* Sc3Zn2Ga (P4/mmm, tetragonal), neutral Sc-on-Zn antisite defect (Sc_Zn), 24-atom cell, from the pure elements: BEEF-vdW (remark: doubtful: it includes the strain energy of another functional's geometry) formation energy 1.77 eV
* Ca3Ag2Al7 (R-3m, rhombohedral), neutral C at an interstitial site (C_i), 48-atom cell, from the pure elements: HSE06 (remark: doubtful: it includes the strain energy of another functional's geometry) formation energy 2.00 eV